reaction Rh(cyclo[CCH2CH2CHCHCH2CH2CH])(EtCp)* → Rh(EtCp)* + cyclo[CCH2CH2CHCHCH2CH2CH]* on Rh(100)
functional: rev-vdW-DF2
remark: a much lower path may exist; DFT didn't follow the whole path; the saddle is mainly another motion than the bond's breaking
rhodium-carbon distance in the activated complex (bond being broken): 2.23 Å
imaginary frequency of the transition state (magnitude, rigid slab): 145 cm-1
net adsorbate charge at the transition state from Bader analysis: -0.31 e
zero-point energy correction to the forward activation energy: -0.11 eV